ordered Zr0.5Ti0.5S2Br1.5Cl0.5 (P1) was studied in MS0 (remark: doubtful: it includes the strain energy of another functional's geometry), where its mixing energy relative to Zr2S4Br3Cl and Ti2S4Br3Cl in the P1 structure equals 3.961 meV per atom.